Computed values

3R-CuAlO<sub>2</sub>, +1.6% biaxial strain in the (0001) plane, other dimensions held by r2SCAN → energy relative to the unstrained cell 5.320 meV/atom, mean in-plane stress, positive in tension 5.991 GPa
Au<sub>2</sub>CuSn<sub>3</sub> intermetallic (Cm, monoclinic), -1% biaxial strain in the (010) plane by PBEsol → energy relative to the unstrained cell 1.395 meV/atom, mean in-plane stress, positive in tension -1.195 GPa
indium gallium oxide (InGaO<sub>3</sub>) (R3c, rhombohedral), +0.8% biaxial strain in the (0001) plane by r2SCAN → energy relative to the unstrained cell 1.826 meV/atom, mean in-plane stress, positive in tension 3.308 GPa
indium copper oxide (InCu<sub>3</sub>O<sub>2</sub>) (R-3m, rhombohedral), +1.6% biaxial strain in the (0001) plane, other dimensions held by PET-OMAD-S (machine-learned potential) → energy relative to the unstrained cell 2.393 meV/atom, mean in-plane stress, positive in tension 1.558 GPa
ordered GaSe<sub>0.625</sub>S<sub>0.375</sub> (Cm, monoclinic), -2.4% biaxial strain in the (100) plane by PBE+D3(BJ) → energy relative to the unstrained cell 11.12 meV/atom, mean in-plane stress, positive in tension -3.131 GPa
CaBe2Ge2-type SrPt<sub>2</sub>As<sub>2</sub>, -2.4% biaxial strain in the (100) plane, other dimensions held by PET-OMat-S (machine-learned potential) → energy relative to the unstrained cell 17.86 meV/atom, mean in-plane stress, positive in tension -6.206 GPa
stannite Cu2HgSnSe4 (I-42m), +1.5% shear strain between [100] and [001] by PBE → energy relative to the unstrained cell 0.513 meV/atom, shear stress 0.426 GPa
o-HfO<sub>2</sub> (Pca2<sub>1</sub>, orthorhombic), -0.8% uniaxial strain along [010] by PET-MAD-S 1.6 (machine-learned potential) → energy relative to the unstrained cell 0.782 meV/atom, uniaxial stress, positive in tension -2.764 GPa
SrPbTi2O6 (Imm2), +3% uniaxial strain along [001] by LDA+U (remark: doubtful: it includes the strain energy of another functional's geometry) → energy relative to the unstrained cell 22.24 meV/atom
yttrium bismuth indium oxide (YBiIn<sub>2</sub>O<sub>6</sub>) (P-3m1, trigonal), +4.5% biaxial strain in the (0001) plane, other dimensions held by PBEsol (remark: doubtful) → energy relative to the unstrained cell 54.47 meV/atom
theta-Al<sub>2</sub>O<sub>3</sub>, +4.5% biaxial strain in the (001) plane, other dimensions held by PET-OMat-S (machine-learned potential) → energy relative to the unstrained cell 51.06 meV/atom, mean in-plane stress, positive in tension 17.41 GPa
CaAuAs (P63/mmc), +1% biaxial strain in the (10-10) plane by PBEsol → energy relative to the unstrained cell 1.412 meV/atom, mean in-plane stress, positive in tension 1.073 GPa
ordered In<sub>0.5</sub>Al<sub>1.5</sub>O<sub>3</sub> (R3, rhombohedral), +1.5% biaxial strain in the (10-10) plane, other dimensions held by PET-MAD-S 1.6+D3(BJ) (machine-learned potential) → energy relative to the unstrained cell 6.478 meV/atom, mean in-plane stress, positive in tension 7.145 GPa
lanthanum ruthenium silicide (LaRu<sub>3</sub>Si<sub>2</sub>) (P6/mmm, hexagonal), +1.2% biaxial strain in the (0001) plane by PET-OMAD-S (machine-learned potential) → energy relative to the unstrained cell 3.744 meV/atom, mean in-plane stress, positive in tension 2.116 GPa
hafnium platinum selenide (HfPtSe<sub>4</sub>) (P2/m, monoclinic), +1.6% biaxial strain in the (100) plane by PBE+D3(BJ) → energy relative to the unstrained cell 3.850 meV/atom, mean in-plane stress, positive in tension 1.775 GPa
indium cobalt bismuth sulfide (InCo<sub>3</sub>BiS<sub>2</sub>) (R-3m, rhombohedral), +1.5% biaxial strain in the (0001) plane by MACE-MPA-0 (machine-learned potential) → energy relative to the unstrained cell 3.275 meV/atom, mean in-plane stress, positive in tension 2.052 GPa
Fe3Co2 (Fmmm), +0.75% biaxial strain in the (001) plane by PET-OMat-S (machine-learned potential) → energy relative to the unstrained cell 1.186 meV/atom, mean in-plane stress, positive in tension 2.196 GPa
Hf<sub>3</sub>Zr<sub>2</sub>C<sub>2</sub>N<sub>3</sub> (R3m, rhombohedral), +1.6% biaxial strain in the (0001) plane by PET-OMAD-S (machine-learned potential) → energy relative to the unstrained cell 7.943 meV/atom, mean in-plane stress, positive in tension 6.574 GPa
TaNb<sub>3</sub>As<sub>2</sub>Bi<sub>2</sub> (Pmm2, orthorhombic), +4.5% uniaxial strain along [001], other dimensions held by MACE-MPA-0 (machine-learned potential) → energy relative to the unstrained cell 17.76 meV/atom, uniaxial stress, positive in tension 5.861 GPa
D019 Ti<sub>3</sub>Al, +1% uniaxial strain along [0001] by PBEsol → energy relative to the unstrained cell 0.661 meV/atom, uniaxial stress, positive in tension 1.919 GPa
InGa3O6 (Cm), +4.5% biaxial strain in the (010) plane by MACE-MPA-0 (machine-learned potential) → energy relative to the unstrained cell 37.20 meV/atom, mean in-plane stress, positive in tension 10.52 GPa
wurtzite GaN, +0.75% biaxial strain in the (0001) plane by Tersoff (force field) → energy relative to the unstrained cell 1.680 meV/atom, mean in-plane stress, positive in tension 3.118 GPa
γ′-Co<sub>4</sub>N, +0.8% uniaxial strain along [111] by SevenNet-l3i5 (machine-learned potential) → energy relative to the unstrained cell 0.259 meV/atom, uniaxial stress, positive in tension 1.004 GPa
Mg<sub>2</sub>SnGeN<sub>4</sub> (Pc, monoclinic), +0.75% biaxial strain in the (100) plane by PET-MAD-S 1.6+D3(BJ) (machine-learned potential) → energy relative to the unstrained cell 1.219 meV/atom, mean in-plane stress, positive in tension 2.099 GPa